First-principles data

TaPd2Ni [P4/mmm] / HSE / magnetic moment 0.27 Bohr magnetons per atom
Ba2LaRuO6 [#148] / PBEsol+SOC (remark: not the ground state) / magnetic moment 0.30 Bohr magnetons per atom
RbFeS2 [#15], on the lattice of RbFeSe2 / GGA-PBEsol / magnetic moment 0.00 Bohr magnetons per atom
1T-VSe2, +1.5% shear strain between [1-100] and [11-20] / HSE06+D3(BJ) (remark: doubtful: the cell isn't fully relaxed) / magnetic moment 0.38 Bohr magnetons per atom
α-O [C2/m], at 6 GPa / r²SCAN+D3(BJ)+SOC / magnetic moment 1.00 Bohr magnetons per atom
Zr2CrMnFe2 [#12] / GGA-PBEsol / magnetic moment 0.42 Bohr magnetons per atom
Mn4Al3Si [#123] / DFT-LDA / magnetic moment 0.69 Bohr magnetons per atom
CsNdS2 [R-3m] / PBEsol+U / magnetic moment 0.75 Bohr magnetons per atom
LuCu2O4 [#88] / r²SCAN / magnetic moment 0.14 Bohr magnetons per atom
CrIr5 [#65] / HSE / magnetic moment 0.18 Bohr magnetons per atom
Mn3ZnC [#221], -2.4% biaxial strain in the (110) plane / MS-B86bl / magnetic moment 1.81 Bohr magnetons per atom [experiment: unstrained Mn3ZnC (perovskite, Pm-3m): saturation moment per atom = 0.948 μB (printed per Mn atom)]
NbCoPb [F-43m], on the lattice of NbIrPb / WC / magnetic moment 0.00 Bohr magnetons per atom